DFT results

formula & symmetry & theory & result \\
\hline
Y$_3$Mg$_3$PdCuAu & P-6, hexagonal & r2SCAN & bulk modulus 72 GPa \\
NbWMo & Fmm2 & r2SCAN & absorption of a small sphere in water (400 to 700 nm) 11 μm²/μm³; absorption of a small sphere in water (700 to 1350 nm) 3.8 μm²/μm³ \\
Ca$_3$Mg$_2$Al$_7$ & R-3m, rhombohedral & r2SCAN & elastic constant (C11) 109 GPa; elastic constant (C12) 23.8 GPa; elastic constant (C13) 31.8 GPa; elastic constant (C33) 115 GPa; elastic constant (C44) 38.7 GPa; elastic constant (C14) -0.8 GPa \\
BaCr$_{10}$S$_{16}$ & P-1, triclinic & r2SCAN & elastic constant (C24) -3.5 GPa; elastic constant (C25) 0.1 GPa; elastic constant (C26) 0.2 GPa; elastic constant (C34) -12.7 GPa; elastic constant (C35) 0.0 GPa; elastic constant (C36) 0.0 GPa \\
Rb5I3Br2 & C2/m & r2SCAN+rVV10 & energy above hull 7 meV/atom; cohesive energy 2.96 eV/atom; density 3.57 g/cm³; formation energy with spin-orbit coupling -1.803 eV/atom \\
LiGaSeS & Cc, monoclinic & r2SCAN & electrons per atom (filled shells, Ga 4s) 1.0; band centre from the valence band top (filled shells, Ga 4s) -6.95 eV; electrons per atom (filled shells, Ga 4p) 1.7; electrons per atom (filled shells, Se 4p) 4.7; band centre from the valence band top (filled shells, Se 4p) -1.62 eV; electrons per atom (filled shells, S 3p) 4.8 \\
CaPd4Ge2 & P42/mnm & r2SCAN & plasma frequency 4.41 eV; rms Fermi velocity 4.86 ×10⁵ m/s; resistivity times mean free path 13.5 ×10⁻¹⁶ Ω m²; lowest plasma frequency 4.03 eV; highest plasma frequency 5.07 eV; resistivity times mean free path along best axis 12.4 ×10⁻¹⁶ Ω m² \\
TmPt$_2$Si & Pnma, orthorhombic & r2SCAN & mean interband ε2 from 800 to 2500 nm 23 \\
Nb$_5$Pd$_4$P$_4$ & I4/m, tetragonal & r2SCAN & interband ε2 (0.5 eV) 52; interband ε2 (0.75 eV) 50; interband ε2 (1 eV) 38; interband ε2 (1.25 eV) 36; interband ε2 (1.5 eV) 31; interband ε2 (2 eV) 20 \\
Sn$_2$(BF$_4$)F$_3$ & Pnma, orthorhombic & r2SCAN+rVV10 & distance to the next valence band 0.00 eV \\
La$_8$AgAu$_2$ & C2/m, monoclinic & r2SCAN & elastic constant (C11) 63.1 GPa; elastic constant (C12) 20.8 GPa; elastic constant (C13) 26.9 GPa; elastic constant (C22) 55.9 GPa; elastic constant (C23) 31.9 GPa; elastic constant (C33) 48.8 GPa \\
orthorhombic cobalt monophosphide & - & r2SCAN & resistivity times mean free path along worst axis 16.9 ×10⁻¹⁶ Ω m²; spin polarisation of current 23 % \\